First-principles data

1. In0.375Al0.625P/In0.0625Ga0.9375As on GaAs0.375P0.625(001): HSE06 + spin-orbit coupling electron barrier from the first layer into the second 0.115 eV, hole barrier from the first layer into the second -0.911 eV, calculated first layer's gap 2.083 eV, calculated second layer's gap 1.286 eV
2. In0.125Al0.875P/In0.6875Al0.3125P on GaAs(001): HSE06 + spin-orbit coupling electron barrier from the first layer into the second 0.446 eV, hole barrier from the first layer into the second -0.258 eV, calculated first layer's gap 1.949 eV, calculated second layer's gap 2.137 eV
3. Al0.375Ga0.625As0.75P0.25/In0.8125Al0.1875P heterojunction, coherently strained to (001)-oriented GaAs: HSE06 + spin-orbit coupling electron barrier from the first layer into the second -0.209 eV, hole barrier from the first layer into the second 0.204 eV, calculated first layer's gap 1.878 eV, calculated second layer's gap 1.874 eV
4. Ge0.96875Sn0.03125/Si0.71875Ge0.25Sn0.03125 heterojunction, coherently strained to (001)-oriented Ge: HSE06 + spin-orbit coupling electron barrier from the first layer into the second -0.463 eV, hole barrier from the first layer into the second 0.457 eV, calculated first layer's gap 0.614 eV, calculated second layer's gap 0.608 eV
5. Al0.4375Ga0.5625As/Ge on GaAs(110): HSE06 + spin-orbit coupling (remark: this method failed a lab check: barrier for electrons) electron barrier from the first layer into the second -0.335 eV
6. In0.25Ga0.75As0.5625Sb0.4375/GaAs0.25Sb0.75 on InAs0.5625P0.4375(001): HSE06 + spin-orbit coupling electron barrier from the first layer into the second 0.290 eV, hole barrier from the first layer into the second -0.120 eV, calculated first layer's gap 0.394 eV, calculated second layer's gap 0.565 eV
7. GaN/Al0.5Ga0.5N heterojunction, coherently strained to (0001)-oriented Al0.1875Ga0.8125N: HSE06 + spin-orbit coupling electron barrier from the first layer into the second 0.570 eV, calculated first layer's gap 3.251 eV, calculated second layer's gap 4.202 eV
8. SrHf0.5Ti0.5O3/KTaO3 heterojunction, coherently strained to (001)-oriented SrHf0.5Ti0.5O3: a dielectric-dependent hybrid + spin-orbit coupling (remark: this method failed a lab check: barrier for electrons) electron barrier from the first layer into the second -0.838 eV
9. InAs0.6875P0.3125/Hg0.25Zn0.75Te on GaSb(110): HSE06 + spin-orbit coupling (remark: this method failed a lab check: barrier for electrons) electron barrier from the first layer into the second 1.061 eV
10. K0.5Na0.5SbO3/Ca0.5Pb0.5TiO3 heterojunction, coherently strained to (001)-oriented Ca0.5Pb0.5TiO3: a dielectric-dependent hybrid + spin-orbit coupling (remark: this method failed a lab check: barrier for electrons) electron barrier from the first layer into the second 1.715 eV
11. AlAs0.875P0.125/Al0.25Ga0.75As0.9375P0.0625 on GaAs(001): HSE06 + spin-orbit coupling electron barrier from the first layer into the second 0.168 eV, hole barrier from the first layer into the second -0.470 eV, calculated first layer's gap 1.974 eV, calculated second layer's gap 1.672 eV
12. LaScO3/K0.5Ag0.5Ta0.25Nb0.75O3 heterojunction, coherently strained to (001)-oriented K0.5Ag0.5Ta0.25Nb0.75O3: a dielectric-dependent hybrid + spin-orbit coupling (remark: this method failed a lab check: barrier for electrons) electron barrier from the first layer into the second -3.046 eV